Computed values

rhombohedral Na6CuAgO4 in R-3 was studied in PBE+U (remark: doubtful: it includes the strain energy of another functional's geometry), where its E_mix (ref. Na3CuO2 and Na3AgO2, both R-3c) equals 3.377 meV atom⁻¹.